Q: What does r2SCAN meta-GGA give for Na2WO4 (space group Fd-3m)?
A: The sodium electric field gradient (Vzz) is 0.97 ×10²¹ V/m², the (Vxx − Vyy)/Vzz at the Na site is 0.00, the size of the Na NMR quadrupolar coupling CQ is 2.43 MHz, the max. NQR freq. (Na) is 1.21 MHz, the tungsten electric field gradient (Vzz) is 0.00 ×10²¹ V/m² and the oxygen electric field gradient (Vzz) is 2.16 ×10²¹ V/m².